Computed values

otherwise H-covered Si(110), reaction GeH3Cl(g) → GeH3* + Cl* (dissociative adsorption) at two bonded surface atoms (bare Si and bare Si), 1.25 nm² cell; rev-vdW-DF2//r2SCAN+rVV10 (remark: not checked against measurements); precursor-state adsorption energy before reaction (negative = bound) -0.50 eV; energy of reaction, from isolated reactants to product -2.58 eV
α-cristobalite SiO2(101) terminated by 4.9 non-geminal single silanol groups per nm², reaction O-Zr(C5H5)(NMe2)2* + H2O → O-Zr(C5H5)(NMe2)(OH)* + HNMe2 (co-reactant's ligand exchange; following O-H* + ZrCp(NMe2)3 → O-Zr(C5H5)(NMe2)2* + HNMe2; the grafted Zr is bonded to one O of the surface), surface cell area 1.63 nm²; r2SCAN+rVV10 (remark: not checked against measurements); precursor-state adsorption energy before reaction (negative = bound) -0.72 eV; E(separated products) − E(separated reactants) -0.61 eV; pre-desorption reaction energy, from separated reactants to adsorbed products -1.02 eV; E_des of the gaseous product 0.41 eV
Ge(110) surface covered with adsorbed hydrogen, reaction AsH3(g) + H* → AsH2* + H2(g) (exchange with a surface group; the two bonds swap partners) at a surface Ge atom, surface cell area 1.36 nm²; RPBE//r2SCAN+rVV10 (remark: not checked against measurements); precursor-state adsorption energy before reaction (negative = bound) 0.07 eV; E(separated products) − E(separated reactants) -0.19 eV; pre-desorption reaction energy, from separated reactants to adsorbed products -0.17 eV; E_des of the gaseous product -0.02 eV